a free-standing (100) film of 8 cation layers cut from tetragonal (P42/nmc) HfO2, indexed on a 3.6 × 3.6 × 5.2 Å cell, in-plane lattice relaxed, with areas as cut, bare
functional: PBEsol on r2SCAN+rVV10 geometries
remark: not checked against measurements
parent bulk phase energy with the monoclinic (P21/c) bulk set to zero: 134.8 meV per cation

unsupported (001) nanosheet comprising 7 cationic layers of orthorhombic Pca21-ZrO<sub>2</sub>, polar axis c, bare, faces named by its polarization as cut
functional: PBEsol on r2SCAN+rVV10 geometries
remark: not checked against measurements
parent bulk phase energy with the monoclinic (P21/c) bulk set to zero: 52.3 meV per cation